According to RPBE ΔSCF on r2SCAN+rVV10 geometries, a surface Ir atom (bonded to 9 Ir, and to Cl and Mo of the adsorbate; 0.1 Å above the adsorbate-free surface's top heavy atom) beside the adsorbed product of the step MoO2Cl2 → MoOCl2* + O* on bare Ir(111) (coverage 0.98 per nm²) (remark: its lab check passed, but had no case like this; the product may have lower forms) has an Ir 4f7/2 core-level binding energy (CLBE, Fermi-level reference, aligned to one measured peak) of 60.58 eV and a binding energy offset of the iridium 4f7/2 photoemission peak from the substrate's own peak of -0.23 eV.